LDA predicts that the V_Cl^0 defect in FeOCl-type hafnium chloronitride (calculated in a cell of 24 atoms) has a total magnetic moment per cell of 0.983 Bohr magnetons and a largest on-site spin moment of 0.321 Bohr magnetons.